Computed values

According to DFT (r2SCAN), Os2ReO6 (P42/mnm) has a maximum local moment m_max of 1.04 μB, a Js of 0.00 T, an absolute value of the spin polarization at EF of 0.0 % and a magnetic energy difference ΔE = E_other − EFM (lowest-energy other order) of -21 meV per magnetic atom. According to hybrid DFT (HSE06), K₂SbAs₃Te₂ (#1) has a theoretical smallest valence-to-conduction band separation at the same k-point of 1.48 eV and a theoretical band gap in the presence of spin-orbit coupling of 1.40 eV. According to DFT (PBEsol), PbTcO3 (Imma) has a formation energy of -1.3 eV atom⁻¹. At the DFT (r2SCAN) level, ZnGeTeO₆ (#102) shows a volume of 10 Å³ per atom. According to hybrid DFT (HSE06), BaSrHg₂O₄ (#12) has a theoretical smallest valence-to-conduction band separation at the same k-point of 4.04 eV. According to DFT (r2SCAN), CsBaF₃ (#62) has a volume of 25 Å³ per atom. According to r2SCAN+rVV10, RbNaCu₂O₄ (#11) has a theoretical VBM–CBM gap of 1.1 eV. According to r2SCAN+U+rVV10, Li₃GeVO₅ (#12) has a volume of 9 Å³ per atom.